ordered Zr0.25Ti0.75H in Fm-3m / r2SCAN meta-GGA / net moment: 0.05 μB/atom
La3GdO4Cl4 in P4mm / r2SCAN+D3 / net moment: 0.58 μB/atom
PbSe in P63/mmc / r2SCAN+rVV10 / net moment: 0.00 μB/atom
EuBi(BO3)2 in R-3 / r2SCAN meta-GGA (remark: the magnetic order is undecided) / net moment: 0.60 μB/atom
Ra2SrUO6 in R-3 / r2SCAN meta-GGA / net moment: 0.00 μB/atom
CrBr2F2 in Cmmm / r2SCAN+rVV10 / net moment: 0.00 μB/atom
YPb2 in Cmcm / r2SCAN meta-GGA / net moment: 0.00 μB/atom
RbKLiAlF6 in F-43m / r2SCAN meta-GGA / net moment: 0.00 μB/atom
VW3O6 in Pc / r2SCAN+U / net moment: 0.00 μB/atom
Li2CO3 in Cmc21 / r2SCAN0 / net moment: 0.00 μB/atom
B2 TaRu / DFT (PBE) / net moment: 0.00 μB/atom
YbNi in Pnma / r2SCAN meta-GGA (remark: the magnetic order is undecided) / net moment: 0.00 μB/atom
Ti6OsPt in Pm-3 / DFT (PBE) / net moment: 0.00 μB/atom
Cs3CuAg2P2 in C2/m / r2SCAN meta-GGA / net moment: 0.00 μB/atom
Mn3CrO8 in P2/m / r2SCAN+U / net moment: 0.42 μB/atom
ErIrSn in P-62m / DFT (PBE) (remark: 4f moments left out) / net moment: 0.00 μB/atom